B2CS (space group R3m), hydrogen interstitial
functional: the study of a defect (r²SCAN+rVV10, against HSE06's band edges)
defect formation enthalpy at mid-gap EF under the growth conditions most favourable to the defect: 1.48 eV

Ga7InSb8 (space group F-43m), substitutional beryllium impurity at the gallium site
functional: the study of a defect (r²SCAN+rVV10, against HSE06's band edges)
defect formation enthalpy at mid-gap EF under the growth conditions most favourable to the defect: 0.03 eV

Al14O33Sr12 (space group I-4), substitutional iron impurity at the aluminum site
functional: the study of a defect (r²SCAN, against HSE06's band edges)
defect formation enthalpy at mid-gap EF under the growth conditions most favourable to the defect: 0.16 eV

GeS4Si (space group I-4), substitutional phosphorus impurity at the sulfur site
functional: the study of a defect (r²SCAN, against HSE06's band edges)
defect formation enthalpy at mid-gap EF under the growth conditions most favourable to the defect: 1.41 eV

Be2GeSiN4 (space group I-4), Ir on Ge's site
functional: the study of a defect (r²SCAN, against HSE06's band edges)
defect formation enthalpy at mid-gap EF under the growth conditions most favourable to the defect: 5.94 eV

Cd5SeS4 (space group R3m), N on S's site
functional: the study of a defect (r²SCAN+rVV10, against HSE06's band edges, with one trapped carrier's self-interaction removed)
defect formation enthalpy at mid-gap EF under the growth conditions most favourable to the defect: 2.87 eV

As2Te2Se (space group R-3m), interstitial S
functional: the study of a defect (r²SCAN+rVV10, against HSE06's band edges)
defect formation enthalpy at mid-gap EF under the growth conditions most favourable to the defect: 1.67 eV
interstitial E_f at EF = Eg/2 (elemental chemical potential): 1.37 eV

Br2NbSe2 (space group P-1), substitutional zirconium impurity at the niobium site
functional: the study of a defect (r²SCAN+rVV10, against HSE06's band edges)
defect formation enthalpy at mid-gap EF under the growth conditions most favourable to the defect: 0.50 eV